Computed values

Calculations on the iron interstitial neighboring the hydrogen interstitial in diamond cubic silicon (Fd-3m, No. 227) (charge +1, spin 1, about Cs symmetry, nucleus: Si with 1 H at 1.72 Å, 1 Fe at 2.30 Å and 4 Si at 2.35 to 2.55 Å, 2.3 Å from the atom with the most spin) with PBEsol on HSE06 geometries yield a N↑ − N↓ in the atom's Voronoi cell of 0.018 electrons.

Calculations on Sb on N's site in β-Si3N4 (P63/m) (charge +1, spin 1/2, on the N site with 3 Si at a mean 1.74 Å, about Cs symmetry, nucleus: Si with 4 N at 1.72 to 1.74 Å, 4.17 Å from the atom with the most spin, mean of 2 alike) with r2SCAN on HSE06 geometries (remark: this charge is never the stable one) yield a N↑ − N↓ in the atom's Voronoi cell of 0.005 electrons.

Calculations on chlorine at the carbon position neighboring the hydrogen interstitial in 4H-silicon carbide (P63mc, No. 186) (4H polytype, charge -1, spin 1/2, on the hexagonal site of C, about C1 symmetry, nucleus: C with 4 Si at 1.87 to 1.89 Å, 4.39 Å from the atom with the most spin) with r2SCAN on HSE06 geometries yield a N↑ − N↓ in the atom's Voronoi cell of 0.015 electrons.

With DD-PBE0 on HSE06 geometries, we obtain for interstitial Co in monoclinic HfO2 (P21/c) (charge +1, spin 1, about Ci symmetry, nucleus: Hf with 7 O at 2.03 to 2.27 Å, 4.7 Å from the atom with the most spin, mean of 2 alike) a N↑ − N↓ in the atom's Voronoi cell of 0.002 electrons.

With HSE, we obtain for carbon at the oxygen position neighboring carbon at the silicon position in α-quartz silica (P3221, No. 154) (charge -1, spin 1/2, about C1 symmetry, nucleus: Si with 3 O at 1.63 to 1.66 Å and 1 C at 1.85 Å, 1.85 Å from the atom with the most spin) (remark: this charge is never the stable one) a N↑ − N↓ in the atom's Voronoi cell of 0.029 electrons, a N_s↑ − N_s↓ in the atom's PAW sphere of -0.005 electrons and an atomic d spin population ρ_d (PAW sphere) of 0.011 electrons.